Computed values

Cr-doped antipolar orthorhombic Pbca Hf0.5Zr0.5O2 with 18.8% Cr on the cation sites and 4.69% charge-compensating O vacancies on the O sites (zero pressure, one Hf13Zr13Cr6O61 SQS) was studied in r²SCAN+rVV10 (remark: not checked against measurements), where its minimum pseudocubic lattice parameter equals 4.985 Å, its intermediate pseudo-cubic cell parameter equals 5.044 Å and its largest of the three pseudocubic cell lengths equals 5.174 Å.

Within PBE0-D3(BJ)/SMD//B3LYP-D4, the Ge(OH)3-OSiH3 + H3O⁺ acid hydrolysis reaction (aqueous, Ge-O cleavage, SiGe oxide cluster model) (6 added explicit waters, c(etchant) = 1 mol/L, along the associative path) (remark: this method missed its lab check; the change with temperature is unreliable; probably too high, as the hydronium must stay beside the bond) is found to have a decadic logarithm of the Eyring–Polanyi rate per bond in s⁻¹ at 80 °C with etchant at 1 mol dm⁻³ of 3.9 and a decadic logarithm of the Eyring–Polanyi rate per bond in s⁻¹ at 160 °C with etchant at 1 mol dm⁻³ of 3.5.